Computed values

| compound | symmetry | system | method | remark | energy of the first plasmon for the polarisation of highest conductivity or averaged over polarisations [eV] |
|---|---|---|---|---|---|
| Co2ZnSi | P4/mmm | - | r2SCAN, for the best-conducting or the mean polarisation | above a zero of ε1 at 0.81 eV that is too damped to count | 20.74 |
| Cu$_3$Te$_4$Ti | P-43m | wavelength: 633, thickness: 10 | PBEsol, for the best-conducting or the mean polarisation | above a zero of ε1 at 0.77 eV that is too damped to count | 15.27 |
| Ni$_2$Sc$_6$Si | P-62m | - | r2SCAN, for the best-conducting or the mean polarisation | above a zero of ε1 at 0.32 eV that is too damped to count | 14.19 |
| Ga$_6$Li$_5$ | Cmmm | - | r2SCAN, for the best-conducting or the mean polarisation | - | 13.09 |
| C$_3$SiV$_6$ | P2$_1$/m | wavelength: 633, thickness: 10 | PBEsol, for the best-conducting or the mean polarisation | above a zero of ε1 at 1.03 eV that is too damped to count | 22.20 |
| CdSb$_2$Sn$_2$ | R-3m | - | r2SCAN+rVV10, for the best-conducting or the mean polarisation | above a zero of ε1 at 1.23 eV that is too damped to count | 13.68 |
| Sc4O | Cmce | wavelength: 633, thickness: 10 | PBEsol, for the best-conducting or the mean polarisation | above a zero of ε1 at 3.88 eV that is too damped to count | 12.36 |
| half-Heusler NbCoSb | F-43m | - | r2SCAN, for the best-conducting or the mean polarisation | above a zero of ε1 at 0.75 eV that is too damped to count | 18.80 |